Calculated properties

* triclinic W2O2IBr3 [P1]: TM mean density of states in a window of roughly ±0.2 eV centred on EF 0.276 states/eV per atom
* tetragonal In2Ir2Sr [I4/mmm]: GGA-PBEsol mean density of states in a window of roughly ±0.2 eV centred on EF 0.461 states/eV per atom, shear modulus (VRH average) 31.87 GPa, isotropic Young's modulus in the Voigt–Reuss–Hill (VRH) scheme 87.11 GPa, elastic tensor component C11 150.4 GPa, elastic tensor component C12 64.85 GPa, elastic tensor component C13 98.20 GPa
* orthorhombic CuSrBaAs2 [Cmc21]: HSE12s+SOC (remark: doubtful: this method may have relaxed the cell to another structure than the given one) mean density of states in a window of roughly ±0.2 eV centred on EF 0.547 states/eV per atom
* trigonal Ga2Ni2ScLa [P-3m1]: LDA mean density of states in a window of roughly ±0.2 eV centred on EF 0.767 states/eV per atom
* tetragonal AuNiRh4 [P4/mmm]: r2SCAN+rVV10 mean density of states in a window of roughly ±0.2 eV centred on EF 1.488 states/eV per atom
* Ba2MgCd3Ge4 [C222], +1% biaxial strain in the (001) plane: LAK (remark: doubtful) mean density of states in a window of roughly ±0.2 eV centred on EF 0.277 states/eV per atom
* hexagonal LiBaSi [P63/mmc]: HSE mean density of states in a window of roughly ±0.2 eV centred on EF 0.880 states/eV per atom
* orthorhombic SnAg [Cmcm]: GGA-PBEsol mean density of states in a window of roughly ±0.2 eV centred on EF 0.367 states/eV per atom, free-carrier plasma energy averaged over all directions 7.444 eV, product of resistivity and electron mean free path, averaged over directions 10.56 10⁻¹⁶ Ω m²
* Ga3AlN3As [P3m1]: BLYP mean density of states in a window of roughly ±0.2 eV centred on EF 0.109 states/eV per atom
* V3GaO6 [R3]: GGA-PBEsol mean density of states in a window of roughly ±0.2 eV centred on EF 0.714 states/eV per atom, degree of spin polarisation around EF 98.03 %, shear modulus (VRH average) 53.13 GPa, isotropic Young's modulus in the Voigt–Reuss–Hill (VRH) scheme 148.1 GPa, elastic tensor component C11 293.2 GPa, elastic tensor component C12 221.3 GPa
* trigonal LaMg2As2 [P-3m1]: HSE mean density of states in a window of roughly ±0.2 eV centred on EF 0.284 states/eV per atom
* hexagonal CuAl [P6/mmm]: TM mean density of states in a window of roughly ±0.2 eV centred on EF 0.306 states/eV per atom
* orthorhombic MoS3 [Imma]: LDA mean density of states in a window of roughly ±0.2 eV centred on EF 0.648 states/eV per atom
* orthorhombic AlAg2 [Cmcm]: HSE mean density of states in a window of roughly ±0.2 eV centred on EF 0.243 states/eV per atom
* orthorhombic FeV2 [Fddd]: PBEsol+SOC mean density of states in a window of roughly ±0.2 eV centred on EF 0.899 states/eV per atom
* C16 NiZr2 [I4/mcm], uniaxially strained by +0.75% along [110]: HSE mean density of states in a window of roughly ±0.2 eV centred on EF 0.639 states/eV per atom, E_strain 0.096 meV per atom, uniaxial normal stress (compression negative) 0.170 GPa